First-principles data

Q: What does r²SCAN give for RbLa3Hf4Sb2Te2O24 (P-3) (face: (1 0 4))?
A: The relative area of the {104} form in the equilibrium morphology is 26 %.